Calculations on CoPtNi2Si4 in Pm (+0.8% uniaxial strain along [100]) with DFT (PBE) yield a density of states within about 0.2 eV of the Fermi level of 0.284 states/eV per atom, an energy relative to the unstrained cell of 0.377 meV/atom and a uniaxial stress, positive in tension of 1.078 GPa.
With DFT (r2SCAN), we obtain for Co4SiGe3 in Pm, monoclinic a density of states within about 0.2 eV of the Fermi level of 0.698 states/eV per atom.
With HSE06@PBE, we obtain for BaH2 in Pnma, orthorhombic (+2.4% [100] uniaxial strain) a calculated band gap of 3.77 eV.
With PBE+D3(BJ), we obtain for SnGeSi6O16 in C2, monoclinic (+2% biaxial strain in (010), no Poisson relaxation) a mean electron mass of 0.81 electron masses.
With DFT (PBE), we obtain for α-NaOH in Cmcm, orthorhombic (sheared by +1.8% between the [100] and [010] axes) an energy relative to the unstrained cell of 0.083 meV/atom and a shear stress of 0.123 GPa.
With DFT (PBEsol), we obtain for MgHg3Se4 in Pm a density of 6.909 g/cm³, a mean distance to the nearest neighbour of 2.620 Å, a lattice constant a of 7.036 Å, a lattice constant b of 4.326 Å, a lattice constant c of 7.437 Å and a β of the conventional cell of 90.02 °.
Calculations on BiBr3 in P6322, hexagonal with r2SCAN+D3(BJ) yield a hole mass (harmonic mean over directions) of 2.124 m_e.
Calculations on MoFeNi2P2 in Amm2, orthorhombic (+2% equibiaxial strain in (001)) with DFT (PBEsol) yield a net moment of 0.31 μB per atom.